Pb2P2Te5 (space group P-3m1) by rVV10 → heat of formation -0.02 eV/atom
In3AlNSb3 (space group Cm) by DFT-LDA (remark: doubtful: it includes the strain energy of another functional's geometry) → heat of formation -0.12 eV/atom